Simulation summary

Ba2SnO4 (space group Pnma) by SevenNet-0 (machine-learned potential) → enthalpy of formation -2.29 eV per atom
SiCO4 (space group Cmmm) by rev-vdW-DF2 → enthalpy of formation -1.07 eV per atom
Sr2BiNbO6 (space group P4/mmm) by PBE → enthalpy of formation -2.24 eV per atom
ordered SrZr0.5Ti0.5O3 (space group I4/m) by PBEsol → enthalpy of formation -3.32 eV per atom
Ba2PbSnO6 (space group P4/mmm) by MACE-MPA-0 (machine-learned potential) → enthalpy of formation -2.07 eV per atom
Pt6TiSi2 (space group P-62m) by optB88-vdW (remark: doubtful: it includes the strain energy of another functional's geometry) → enthalpy of formation -0.54 eV per atom
K2SnWO6 (space group P4/mmm) by PBEsol → enthalpy of formation -1.99 eV per atom
CoNiGeSi (space group Pm) by PBE → enthalpy of formation -0.38 eV per atom
TiNbCoAl3 (space group Amm2) by PBE (remark: doubtful: it includes the strain energy of another functional's geometry) → enthalpy of formation -0.34 eV per atom
WSnO4 (space group P4/mmm) by PBE → enthalpy of formation -1.51 eV per atom; vs measured: WSnO4 (phase not stated): formation enthalpy = -1163 kJ/mol, or -2.009 eV/atom (298 K)
YSnPBr (space group R3m) by rVV10 → enthalpy of formation -1.01 eV per atom
Ta3V7C6 (space group P-62m) by PBEsol → enthalpy of formation -0.27 eV per atom
Ta2RuNiSi2 (space group R-3m) by PET-OMat-S (machine-learned potential) → enthalpy of formation -0.11 eV per atom
zinc-blende GeC by WC (remark: doubtful: it includes the strain energy of another functional's geometry) → enthalpy of formation 0.42 eV per atom
Pt3Zn3GaSn (space group Amm2) by PBEsol (remark: doubtful: it includes the strain energy of another functional's geometry) → enthalpy of formation -0.35 eV per atom
CrTiTaN3 (space group P3m1) by PBE (remark: doubtful) → enthalpy of formation -0.94 eV per atom